Relaxed structures from a DFT study of Mg on Hf's site next to a vacancy of O in HfZrO4 (Pc)

They can include metastable forms and reference structures, such as a clean host or a free molecule. Learned potentials proposed many of the starting structures, and made any amorphous part.

A periodic cell (Hf23MgO95Zr24, charge -2), relaxed in HSE06:
143
Lattice="-5.2731 -10.1022 5.0861 -5.25 5.0511 -10.1482 5.2808 -5.0511 -10.1641" pbc="T T T"
Zr -0.145 -1.12 -17.856
O -1.399 -4.867 -16.493
O -1.376 0.199 -16.54
O -0.694 -2.181 -15.962
Hf -2.445 -6.235 -15.233
Hf 0.195 -3.853 -15.227
Hf -2.416 -1.168 -15.249
Mg -4.981 -8.821 -15.093
O -3.804 -5.222 -13.957
O -1.17 -4.863 -13.956
O -3.802 -0.189 -13.963
O -1.177 0.18 -13.983
O -1.898 -7.232 -13.425
O -4.547 -2.874 -13.407
O 0.7 -2.882 -13.407
O -1.92 -2.176 -13.429
O -4.514 -7.899 -13.281
Zr -2.793 -8.921 -12.682
Zr -5.396 -6.248 -12.663
Zr -0.143 -6.24 -12.695
Zr -2.768 -3.865 -12.687
Zr 2.534 -3.926 -12.681
Zr -0.134 -1.19 -12.7
Zr -2.788 1.19 -12.685
O -4.037 -10.293 -11.405
O -1.392 -9.922 -11.406
O -4.024 -5.233 -11.4
O 1.226 -5.237 -11.417
O -1.4 -4.869 -11.414
O -4.036 -0.183 -11.406
O -1.403 0.182 -11.419
O -0.698 -7.242 -10.87
O -3.336 -2.854 -10.873
O 1.943 -2.906 -10.851
O -5.968 -2.195 -10.872
O -0.705 -2.19 -10.881
O -3.347 2.194 -10.872
O -3.309 -7.931 -10.81
O -5.957 -7.225 -10.826
Hf -5.064 -8.925 -10.152
Hf 2.812 -6.192 -10.22
Hf 0.188 -3.876 -10.16
Hf -2.433 -11.281 -10.138
Hf 0.196 -8.941 -10.142
Hf -2.435 -6.232 -10.139
Hf -5.083 -3.88 -10.136
Hf -2.442 -1.172 -10.149
Hf -5.075 1.187 -10.132
O 4.029 -4.853 -9.006
O -3.82 -10.283 -8.88
O -1.182 -9.934 -8.867
O -3.815 -5.23 -8.876
O 1.407 -5.238 -8.898
O -6.438 -4.885 -8.868
O -1.196 -4.866 -8.883
O -3.81 -0.169 -8.88
O -6.435 0.175 -8.875
O -1.183 0.179 -8.88
O -1.93 -12.293 -8.356
O 0.713 -2.868 -8.356
O -4.56 -7.931 -8.321
O 0.707 -7.914 -8.343
O -7.199 -7.229 -8.322
O -1.92 -7.226 -8.326
O 3.358 -7.231 -8.344
O -4.543 -2.865 -8.346
O -7.169 -2.188 -8.345
O -1.917 -2.18 -8.35
O -4.546 2.191 -8.34
Zr 2.502 -3.886 -7.672
Zr -2.775 -8.927 -7.606
Zr 2.493 -8.897 -7.615
Zr -5.423 -6.243 -7.591
Zr -0.14 -6.228 -7.612
Zr -2.778 -3.868 -7.61
Zr -5.414 -1.184 -7.596
Zr -0.139 -1.185 -7.617
Zr -2.783 1.199 -7.592
Zr -0.169 -11.345 -7.542
Zr -8.095 -3.852 -7.549
O -4.038 -10.298 -6.338
O 1.212 -10.257 -6.338
O -1.417 -9.905 -6.32
O -9.316 -5.232 -6.33
O -4.04 -5.229 -6.333
O 1.239 -5.226 -6.347
O -6.673 -4.859 -6.32
O -1.407 -4.864 -6.336
O -4.046 -0.172 -6.332
O -1.405 0.178 -6.309
O -0.76 -12.331 -5.846
O -3.349 -7.907 -5.798
O 1.917 -7.895 -5.796
O -5.99 -7.243 -5.788
O -0.709 -7.238 -5.796
O 1.932 -2.859 -5.799
O -8.596 -2.797 -5.836
O -3.349 -2.849 -5.813
O -5.958 -2.184 -5.788
O -0.705 -2.196 -5.816
O -3.341 2.189 -5.782
Hf -2.414 -11.323 -5.072
Hf -5.082 -8.926 -5.074
Hf 0.18 -8.925 -5.071
Hf -7.763 -6.191 -5.064
Hf -2.443 -6.228 -5.07
Hf -5.09 -3.877 -5.066
Hf 0.199 -3.86 -5.062
Hf -2.445 -1.196 -5.058
O -3.828 -10.282 -3.811
O -1.187 -9.93 -3.806
O -9.078 -5.242 -3.759
O -3.822 -5.227 -3.808
O -6.46 -4.874 -3.8
O -1.183 -4.902 -3.812
O -3.818 -0.193 -3.804
O -1.184 0.212 -3.724
O -4.557 -7.92 -3.276
O -7.194 -7.237 -3.26
O -1.925 -7.244 -3.272
O -4.561 -2.872 -3.27
O 0.689 -2.895 -3.251
O -1.915 -2.238 -3.328
O -1.934 -12.263 -3.234
Zr -2.786 -8.932 -2.54
Zr -5.429 -6.241 -2.529
Zr -0.152 -6.239 -2.529
Zr -2.787 -3.863 -2.529
Zr -0.155 -1.151 -2.45
O -4.047 -10.286 -1.266
O -4.055 -5.25 -1.257
O -1.416 -4.866 -1.255
O -1.421 -9.908 -1.247
O -3.359 -7.906 -0.741
O -5.994 -7.259 -0.736
O -3.36 -2.869 -0.738
O -0.729 -2.165 -0.686
Hf -2.46 -11.275 0.019
Hf -5.08 -8.928 0.015
Hf -2.462 -6.234 0.019
O -3.832 -10.258 1.256
O -3.803 -5.199 1.267
O -4.549 -7.887 1.759

A periodic cell (Hf23MgO95Zr24, charge +1, net moment 1 μB), relaxed in HSE06:
143
Lattice="-5.2731 -10.1022 5.0861 -5.25 5.0511 -10.1482 5.2808 -5.0511 -10.1641" pbc="T T T"
Zr -0.119 -1.173 -17.766
O -1.423 -4.889 -16.49
O -1.383 0.185 -16.475
O -0.718 -2.214 -15.963
Hf -2.499 -6.277 -15.26
Mg -4.922 -9.197 -15.152
Hf 0.177 -3.885 -15.222
Hf -2.423 -1.176 -15.221
O -3.884 -5.277 -13.957
O -1.219 -4.896 -13.963
O -3.801 -0.178 -13.957
O -1.164 0.165 -13.952
O -2.034 -7.278 -13.457
O -4.52 -7.873 -13.432
O -4.552 -2.883 -13.432
O 0.734 -2.865 -13.434
O -1.91 -2.195 -13.415
Zr -0.154 -6.215 -12.693
Zr -2.779 -3.872 -12.681
Zr 2.517 -3.889 -12.711
Zr -0.139 -1.194 -12.683
Zr -2.772 1.185 -12.671
Zr -2.724 -8.995 -12.629
Zr -5.471 -6.108 -12.643
O 3.875 -4.856 -11.454
O -4.04 -10.28 -11.359
O -1.396 -9.944 -11.376
O -4.049 -5.214 -11.393
O 1.22 -5.203 -11.433
O -1.416 -4.872 -11.414
O -4.038 -0.19 -11.41
O -1.412 0.173 -11.408
O -3.342 -7.91 -10.859
O -5.98 -7.25 -10.914
O -0.729 -7.247 -10.92
O -3.336 -2.853 -10.881
O 2.044 -2.838 -10.9
O -5.976 -2.198 -10.876
O -0.677 -2.198 -10.878
O -3.314 2.15 -10.844
Hf 0.217 -8.872 -10.175
Hf 2.875 -6.181 -10.161
Hf -2.452 -11.309 -10.105
Hf -5.068 -8.906 -10.115
Hf -2.451 -6.233 -10.14
Hf -5.072 -3.853 -10.106
Hf 0.208 -3.873 -10.148
Hf -2.446 -1.178 -10.143
Hf -5.067 1.178 -10.136
O -1.162 -9.878 -8.874
O -3.801 -5.22 -8.868
O 1.474 -5.207 -8.896
O -6.443 -4.888 -8.874
O -1.15 -4.876 -8.889
O 4.114 -4.874 -8.869
O -3.825 -0.199 -8.876
O -6.453 0.176 -8.875
O -1.204 0.168 -8.876
O -3.79 -10.276 -8.829
O 0.734 -7.905 -8.368
O -7.16 -7.254 -8.357
O -1.914 -7.244 -8.353
O 3.36 -7.227 -8.36
O 0.803 -2.8 -8.415
O -1.899 -2.21 -8.356
O -1.853 -12.287 -8.304
O -4.516 -7.919 -8.313
O -4.545 -2.869 -8.326
O -7.193 -2.191 -8.343
O -4.553 2.17 -8.332
Zr -0.054 -11.208 -7.762
Zr -2.77 -8.915 -7.562
Zr 2.513 -8.88 -7.602
Zr -5.415 -6.219 -7.601
Zr -0.138 -6.239 -7.614
Zr -2.771 -3.87 -7.587
Zr 2.541 -3.883 -7.638
Zr -5.436 -1.189 -7.593
Zr -0.172 -1.193 -7.588
Zr -2.796 1.182 -7.605
Zr -8.103 -3.856 -7.535
O 1.19 -10.259 -6.366
O -4.088 -10.262 -6.293
O -1.385 -10.277 -6.296
O -9.212 -5.339 -6.333
O -4.03 -5.255 -6.321
O 1.236 -5.237 -6.348
O -1.398 -4.899 -6.335
O -6.659 -4.843 -6.307
O -4.07 -0.188 -6.324
O -1.425 0.17 -6.335
O -0.768 -7.342 -5.868
O -8.859 -2.773 -5.862
O -3.329 -7.951 -5.761
O 1.902 -7.907 -5.793
O -5.984 -7.234 -5.812
O -3.373 -2.859 -5.8
O 1.923 -2.842 -5.844
O -6.057 -2.228 -5.794
O -0.735 -2.222 -5.823
O -3.353 2.187 -5.777
Hf -5.142 -8.897 -5.056
Hf 0.178 -8.933 -5.065
Hf -7.722 -6.23 -5.054
Hf -2.457 -6.223 -5.061
Hf -5.09 -3.886 -5.06
Hf 0.205 -3.87 -5.072
Hf -2.462 -1.185 -5.062
Hf -2.645 -11.225 -4.958
O -3.894 -10.236 -3.751
O -1.279 -9.858 -3.799
O -3.814 -5.21 -3.8
O -6.442 -4.892 -3.772
O -1.175 -4.878 -3.82
O -3.845 -0.191 -3.806
O -1.199 0.171 -3.822
O -9.043 -5.268 -3.716
O -1.811 -12.304 -3.373
O -4.561 -7.892 -3.271
O -1.927 -7.202 -3.256
O -4.6 -2.858 -3.259
O 0.727 -2.851 -3.284
O -1.925 -2.185 -3.278
O -7.17 -7.262 -3.245
Zr -2.816 -8.851 -2.503
Zr -5.415 -6.237 -2.496
Zr -0.145 -6.224 -2.533
Zr -2.782 -3.848 -2.525
Zr -0.135 -1.157 -2.505
O -1.409 -4.863 -1.266
O -4.06 -10.28 -1.241
O -1.437 -9.91 -1.249
O -4.045 -5.207 -1.25
O -3.375 -7.878 -0.737
O -5.992 -7.24 -0.688
O -3.349 -2.815 -0.732
O -0.707 -2.192 -0.722
Hf -2.473 -11.279 0.031
Hf -5.104 -8.936 0.01
Hf -2.435 -6.225 0.003
O -3.836 -10.247 1.28
O -3.821 -5.205 1.258
O -4.574 -7.898 1.772

A periodic cell (Hf23MgO95Zr24, charge +2), relaxed in HSE06:
143
Lattice="-5.2731 -10.1022 5.0861 -5.25 5.0511 -10.1482 5.2808 -5.0511 -10.1641" pbc="T T T"
Zr -0.105 -1.169 -17.768
O -1.423 -4.891 -16.483
O -1.372 0.195 -16.483
O -0.714 -2.205 -15.961
O -3.632 -7.871 -15.916
Mg -5.008 -9.318 -15.286
Hf -2.502 -6.299 -15.243
Hf 0.169 -3.892 -15.222
Hf -2.436 -1.198 -15.228
O -1.242 -4.905 -13.962
O -3.809 -0.194 -13.967
O -1.178 0.17 -13.966
O -3.92 -5.34 -13.928
O -1.941 -7.319 -13.492
O -4.559 -2.907 -13.429
O 0.728 -2.877 -13.424
O -1.914 -2.194 -13.417
Zr -2.588 -9.08 -12.732
Zr -0.157 -6.237 -12.709
Zr -2.795 -3.868 -12.697
Zr 2.516 -3.898 -12.722
Zr -0.134 -1.2 -12.684
Zr -2.783 1.171 -12.669
Zr -5.508 -6.077 -12.542
O -4.269 -7.865 -12.258
O 3.888 -4.866 -11.463
O -3.979 -10.317 -11.362
O -1.366 -9.944 -11.374
O -4.019 -5.2 -11.352
O 1.233 -5.215 -11.437
O -1.38 -4.825 -11.422
O -4.04 -0.197 -11.418
O -1.403 0.168 -11.42
O -3.44 -7.827 -11.073
O -0.792 -7.254 -10.926
O 2.07 -2.851 -10.899
O -3.329 -2.847 -10.883
O -5.981 -2.196 -10.869
O -0.657 -2.181 -10.873
O -3.314 2.123 -10.838
O -6.023 -7.178 -10.73
Hf 0.215 -8.869 -10.176
Hf 2.869 -6.2 -10.162
Hf 0.252 -3.851 -10.171
Hf -2.462 -11.321 -10.114
Hf -5.139 -8.96 -10.146
Hf -2.39 -6.081 -10.117
Hf -5.071 -3.827 -10.073
Hf -2.441 -1.175 -10.144
Hf -5.071 1.168 -10.139
O -3.814 -10.264 -8.852
O -1.184 -9.872 -8.874
O 1.473 -5.207 -8.901
O -1.136 -4.861 -8.904
O 4.116 -4.899 -8.882
O -3.825 -0.19 -8.88
O -6.462 0.18 -8.873
O -1.199 0.177 -8.88
O -3.784 -5.187 -8.845
O -6.449 -4.87 -8.849
O -4.501 -7.909 -8.385
O 0.732 -7.906 -8.37
O -1.922 -7.246 -8.42
O 0.876 -2.767 -8.442
O -1.878 -2.209 -8.363
O -1.868 -12.286 -8.302
O -7.197 -7.233 -8.284
O 3.356 -7.233 -8.348
O -4.538 -2.848 -8.318
O -7.214 -2.188 -8.334
O -4.545 2.194 -8.346
Zr -0.071 -11.204 -7.761
Zr 2.547 -3.892 -7.66
Zr -2.782 -8.91 -7.579
Zr 2.511 -8.892 -7.597
Zr -0.137 -6.257 -7.612
Zr -5.416 -6.232 -7.613
Zr -2.768 -3.841 -7.558
Zr -5.45 -1.178 -7.589
Zr -0.165 -1.183 -7.591
Zr -2.796 1.182 -7.605
Zr -8.104 -3.856 -7.507
O 1.194 -10.282 -6.361
O -9.201 -5.396 -6.364
O 1.249 -5.251 -6.364
O -4.065 -10.276 -6.304
O -1.375 -10.285 -6.276
O -4.037 -5.254 -6.32
O -6.666 -4.852 -6.294
O -1.395 -4.916 -6.347
O -4.072 -0.193 -6.328
O -1.418 0.167 -6.342
O -0.775 -7.372 -5.891
O 1.927 -2.846 -5.868
O -3.342 -7.943 -5.796
O 1.894 -7.93 -5.777
O -5.98 -7.249 -5.816
O -3.376 -2.856 -5.796
O -6.076 -2.248 -5.824
O -0.741 -2.237 -5.844
O -3.352 2.16 -5.763
Hf 0.162 -8.971 -5.061
Hf -5.133 -8.918 -5.075
Hf -7.717 -6.262 -5.077
Hf -2.458 -6.23 -5.068
Hf -5.084 -3.89 -5.071
Hf 0.21 -3.882 -5.088
Hf -2.462 -1.177 -5.07
Hf -2.616 -11.242 -4.937
O -3.883 -10.247 -3.755
O -1.303 -9.856 -3.776
O -9.057 -5.175 -3.773
O -3.799 -5.222 -3.8
O -6.395 -4.947 -3.793
O -1.17 -4.883 -3.829
O -3.859 -0.202 -3.813
O -1.211 0.167 -3.83
O -1.632 -12.365 -3.411
O -4.559 -7.91 -3.289
O -1.928 -7.206 -3.264
O -4.582 -2.874 -3.262
O 0.734 -2.853 -3.319
O -1.923 -2.191 -3.292
O -7.189 -7.239 -3.223
Zr -2.82 -8.851 -2.504
Zr -5.376 -6.273 -2.485
Zr -0.15 -6.23 -2.537
Zr -2.777 -3.857 -2.534
Zr -0.146 -1.182 -2.533
O -1.407 -4.868 -1.269
O -4.06 -10.276 -1.235
O -1.437 -9.898 -1.228
O -4.037 -5.208 -1.249
O -3.389 -7.865 -0.746
O -5.993 -7.243 -0.683
O -3.369 -2.815 -0.738
O -0.713 -2.203 -0.735
Hf -5.102 -8.932 0.022
Hf -2.443 -6.221 0.005
Hf -2.503 -11.287 0.079
O -3.852 -10.222 1.295
O -3.836 -5.202 1.257
O -4.583 -7.897 1.805

A periodic cell (Hf23MgO95Zr24, charge +1, net moment 1 μB), relaxed in HSE06:
143
Lattice="-5.2731 -10.1022 5.0861 -5.25 5.0511 -10.1482 5.2808 -5.0511 -10.1641" pbc="T T T"
Zr -0.112 -1.15 -17.788
O -1.418 -4.881 -16.482
O -1.373 0.199 -16.489
O -0.704 -2.19 -15.956
Hf -2.489 -6.284 -15.241
Hf 0.174 -3.881 -15.218
Hf -2.436 -1.192 -15.231
O -1.228 -4.898 -13.954
O -3.814 -0.195 -13.963
O -1.187 0.178 -13.97
O -3.896 -5.323 -13.919
O -1.936 -7.31 -13.482
O -4.557 -2.901 -13.417
O 0.717 -2.877 -13.413
O -1.918 -2.189 -13.42
Zr -2.592 -9.079 -12.749
Zr -0.155 -6.24 -12.699
Zr -2.795 -3.866 -12.695
Zr 2.516 -3.89 -12.7
Zr -0.139 -1.195 -12.69
Zr -2.79 1.176 -12.671
Zr -5.505 -6.081 -12.556
O -4.272 -7.865 -12.268
O 3.855 -4.912 -11.471
O -3.977 -10.314 -11.385
O -1.364 -9.943 -11.391
O 1.217 -5.217 -11.428
O -1.388 -4.829 -11.416
O -4.041 -0.194 -11.414
O -1.401 0.172 -11.426
O -4.021 -5.2 -11.35
O -3.441 -7.83 -11.085
O -0.792 -7.26 -10.908
O 2.027 -2.859 -10.868
O -3.328 -2.845 -10.876
O -5.978 -2.19 -10.863
O -0.67 -2.178 -10.873
O -3.319 2.133 -10.841
O -6.012 -7.17 -10.721
Hf -5.143 -8.958 -10.154
Hf 0.206 -8.897 -10.152
Hf 2.855 -6.209 -10.156
Hf 0.236 -3.848 -10.162
Hf -2.457 -11.308 -10.128
Hf -2.395 -6.086 -10.115
Hf -5.073 -3.826 -10.078
Hf -2.441 -1.168 -10.144
Hf -5.074 1.17 -10.136
O -3.83 -10.259 -8.879
O -1.197 -9.896 -8.886
O 1.453 -5.224 -8.898
O -6.45 -4.869 -8.855
O -1.158 -4.857 -8.9
O 4.095 -4.876 -8.893
O -3.819 -0.179 -8.875
O -6.457 0.183 -8.869
O -1.186 0.182 -8.888
O -3.791 -5.186 -8.845
O -4.521 -7.899 -8.402
O 0.719 -7.91 -8.352
O -1.922 -7.236 -8.408
O 0.806 -2.825 -8.386
O -1.893 -2.192 -8.358
O -1.914 -12.272 -8.31
O -7.209 -7.223 -8.279
O 3.353 -7.232 -8.343
O -4.54 -2.844 -8.319
O -7.203 -2.188 -8.333
O -4.545 2.206 -8.348
Zr -0.128 -11.258 -7.671
Zr 2.525 -3.888 -7.654
Zr -2.78 -8.914 -7.601
Zr 2.499 -8.904 -7.601
Zr -5.418 -6.235 -7.61
Zr -0.136 -6.244 -7.609
Zr -2.771 -3.835 -7.564
Zr -5.441 -1.173 -7.586
Zr -0.153 -1.182 -7.604
Zr -2.79 1.192 -7.602
Zr -8.1 -3.856 -7.521
O -9.226 -5.374 -6.367
O 1.248 -5.245 -6.357
O -4.05 -10.284 -6.331
O 1.194 -10.281 -6.336
O -1.421 -10.045 -6.322
O -4.037 -5.242 -6.321
O -6.663 -4.853 -6.303
O -1.397 -4.89 -6.346
O -4.065 -0.183 -6.327
O -1.413 0.172 -6.348
O -3.35 -7.918 -5.81
O 1.903 -7.924 -5.778
O -5.985 -7.253 -5.811
O -0.742 -7.299 -5.846
O -3.365 -2.852 -5.793
O 1.929 -2.855 -5.831
O -8.785 -2.841 -5.769
O -6.033 -2.221 -5.81
O -0.729 -2.217 -5.83
O -3.351 2.164 -5.763
Mg 0.199 -14.26 -5.183
Hf -5.11 -8.929 -5.089
Hf 0.166 -8.948 -5.071
Hf -7.732 -6.247 -5.087
Hf -2.454 -6.225 -5.071
Hf -5.081 -3.881 -5.074
Hf 0.202 -3.875 -5.082
Hf -2.458 -1.167 -5.069
Hf -2.508 -11.248 -5.017
O -3.841 -10.283 -3.792
O -1.267 -9.864 -3.791
O -3.803 -5.225 -3.795
O -9.076 -5.148 -3.796
O -6.398 -4.943 -3.805
O -1.179 -4.88 -3.821
O -3.851 -0.195 -3.804
O -1.212 0.178 -3.829
O -1.723 -12.329 -3.31
O -4.561 -7.929 -3.293
O -1.931 -7.216 -3.267
O -4.582 -2.876 -3.258
O 0.717 -2.866 -3.297
O -1.93 -2.194 -3.293
O -7.199 -7.222 -3.226
Zr -2.819 -8.877 -2.527
Zr -5.377 -6.278 -2.497
Zr -0.158 -6.232 -2.534
Zr -2.782 -3.857 -2.526
Zr -0.153 -1.179 -2.53
O -4.051 -10.278 -1.253
O -1.418 -4.874 -1.262
O -1.428 -9.891 -1.24
O -4.045 -5.219 -1.243
O -3.383 -7.875 -0.754
O -5.999 -7.253 -0.702
O -3.378 -2.826 -0.73
O -0.722 -2.217 -0.731
Hf -5.096 -8.932 0.016
Hf -2.458 -6.224 0.017
Hf -2.496 -11.285 0.07
O -3.857 -10.24 1.281
O -3.829 -5.206 1.276
O -4.586 -7.91 1.797

A periodic cell (Hf23MgO95Zr24, charge +2), relaxed in HSE06:
143
Lattice="-5.2731 -10.1022 5.0861 -5.25 5.0511 -10.1482 5.2808 -5.0511 -10.1641" pbc="T T T"
Zr -0.134 -1.19 -17.767
O -1.433 -4.85 -16.501
O -1.376 0.178 -16.468
O -3.807 -7.676 -16.213
O -0.72 -2.234 -15.969
Hf -2.61 -6.192 -15.391
Mg -4.943 -9.161 -15.152
Hf 0.163 -3.9 -15.199
Hf -2.417 -1.173 -15.216
O -3.875 -5.179 -13.997
O -1.221 -5.111 -13.956
O -3.79 -0.173 -13.948
O -1.153 0.145 -13.938
O -2.814 -7.453 -13.651
O -4.227 -7.747 -13.484
O -1.869 -2.257 -13.454
O 0.739 -2.886 -13.416
O -4.541 -2.841 -13.426
Zr -5.454 -6.098 -12.655
Zr -2.767 -3.877 -12.673
Zr 2.556 -3.88 -12.697
Zr -0.12 -1.196 -12.672
Zr -2.769 1.189 -12.667
Zr -0.003 -6.152 -12.616
Zr -2.754 -9.171 -12.511
O -4.015 -5.235 -11.407
O 1.27 -5.167 -11.388
O -1.368 -4.869 -11.412
O 3.895 -4.848 -11.446
O -4.041 -0.182 -11.397
O -1.413 0.17 -11.408
O -4.047 -10.326 -11.329
O -1.389 -10.02 -11.309
O -0.809 -7.324 -11.063
O -3.352 -7.942 -10.85
O -5.97 -7.26 -10.947
O -3.325 -2.859 -10.888
O 2.053 -2.82 -10.902
O -5.972 -2.192 -10.872
O -0.673 -2.184 -10.872
O -3.325 2.171 -10.855
Hf 0.197 -8.881 -10.162
Hf 2.892 -6.166 -10.153
Hf -5.074 -8.901 -10.088
Hf -2.441 -6.242 -10.149
Hf -5.064 -3.853 -10.113
Hf 0.222 -3.831 -10.115
Hf -2.448 -1.172 -10.136
Hf -5.068 1.179 -10.128
Hf -2.428 -11.372 -10.04
O -3.79 -5.22 -8.877
O 1.492 -5.186 -8.881
O -6.432 -4.887 -8.876
O -1.136 -4.885 -8.895
O 4.12 -4.869 -8.864
O -3.819 -0.201 -8.858
O -6.444 0.172 -8.876
O -1.201 0.177 -8.877
O -3.77 -10.288 -8.815
O -1.123 -9.913 -8.833
O 0.747 -7.866 -8.415
O -7.14 -7.27 -8.377
O -1.884 -7.268 -8.402
O 3.375 -7.22 -8.385
O 0.846 -2.771 -8.413
O -1.881 -2.223 -8.369
O -1.805 -12.304 -8.271
O -4.506 -7.92 -8.309
O -4.551 -2.863 -8.332
O -7.194 -2.182 -8.341
O -4.55 2.161 -8.325
Zr 0.015 -11.259 -7.717
Zr -2.739 -8.926 -7.558
Zr 2.509 -8.845 -7.625
Zr -5.412 -6.223 -7.599
Zr -0.127 -6.22 -7.609
Zr -8.124 -3.85 -7.557
Zr -2.778 -3.868 -7.59
Zr 2.567 -3.873 -7.63
Zr -5.442 -1.19 -7.59
Zr -0.172 -1.182 -7.594
Zr -2.798 1.186 -7.592
O 1.194 -10.159 -6.388
O -4.073 -10.26 -6.295
O -1.365 -10.278 -6.278
O -9.216 -5.292 -6.319
O -4.041 -5.246 -6.324
O 1.237 -5.214 -6.346
O -1.41 -4.885 -6.342
O -6.679 -4.843 -6.303
O -4.097 -0.199 -6.297
O -1.433 0.146 -6.342
O -0.786 -7.315 -5.89
O -3.325 -7.94 -5.775
O 1.882 -7.854 -5.827
O -5.993 -7.23 -5.808
O -3.418 -2.839 -5.814
O 1.936 -2.835 -5.844
O -6.193 -2.253 -5.778
O -0.741 -2.227 -5.827
O -3.361 2.154 -5.741
Hf -5.132 -8.897 -5.068
Hf -7.731 -6.226 -5.053
Hf -2.47 -6.204 -5.065
Hf -5.123 -3.876 -5.071
Hf 0.209 -3.862 -5.07
Hf -2.46 -1.194 -5.062
Hf -2.619 -11.221 -4.955
Hf 0.164 -8.874 -5.05
O -3.881 -10.232 -3.758
O -1.269 -9.843 -3.787
O -3.835 -5.186 -3.799
O -1.18 -4.865 -3.824
O -3.802 -0.174 -3.78
O -1.173 0.16 -3.822
O -9.077 -5.29 -3.703
O -6.469 -4.863 -3.73
O -1.699 -12.335 -3.427
O -4.554 -7.888 -3.292
O -1.921 -7.193 -3.275
O -4.691 -2.819 -3.299
O 0.727 -2.847 -3.283
O -1.945 -2.186 -3.273
O -7.181 -7.249 -3.239
Zr -2.802 -8.845 -2.518
Zr -5.409 -6.261 -2.492
Zr -0.152 -6.203 -2.529
Zr -2.799 -3.845 -2.52
Zr -0.125 -1.161 -2.499
O -4.038 -10.293 -1.254
O -1.406 -9.908 -1.255
O -1.434 -4.852 -1.265
O -4.063 -5.193 -1.241
O -3.369 -7.871 -0.78
O -3.404 -2.763 -0.778
O -6.009 -7.299 -0.723
O -0.714 -2.195 -0.725
Hf -2.452 -11.279 0.025
Hf -5.092 -8.964 -0.02
Hf -2.44 -6.233 0.004
O -3.819 -10.262 1.282
O -3.806 -5.195 1.266
O -4.534 -7.887 1.651
